{"compound": "4H-SiC", "space_group": "P63mc", "system": "Ge on C's site, on the 2b site with 4 Si neighbours at a mean 1.88 Å", "method": "r2SCAN", "distance from the Ge atom to its nearest neighbour, Si (charge +1) [Å]": 2.15, "displacement of the Ge atom from the lattice site (charge +1) [Å]": 0.03, "distance from the Ge atom to its nearest neighbour, Si (charge 0) [Å]": 2.15, "displacement of the Ge atom from the lattice site (charge 0) [Å]": 0.00}